{"formula": "initially clean Al(110) after adsorption of 4.4 Br atoms per nm²", "case": "cell area 0.90 nm²", "xc": "r2SCAN+rVV10", "remark": "from a provisional projection", "average Br–Al ICOHP of added Br bonded to 2 Al [eV]": -3.70, "average Br–Al ICOBI of added Br atoms coordinated to 2 Al": 0.54}
{"formula": "initially bare AlN(10-10), after adsorbing 2.2 HBr per nm²", "case": "0.93 nm² cell", "xc": "r2SCAN+rVV10", "remark": "from a provisional projection", "average Br–Al ICOHP of added Br bonded to 1 Al [eV]": -6.52, "average Br–Al ICOBI of added Br atoms coordinated to 1 Al": 0.84}
{"formula": "rearranged OH-bearing amorphous Al2O3 slab with 3.6 Br atoms per nm² in place of OH", "case": "cell area 1.11 nm²", "xc": "r2SCAN+rVV10", "remark": "a rebuilt layer, which a real surface needn't reach; from a provisional projection; one patch of a glass that a learned potential made", "average Br–Al ICOHP of added Br bonded to 1 Al [eV]": -6.72, "average Br–Al ICOBI of added Br atoms coordinated to 1 Al": 0.86}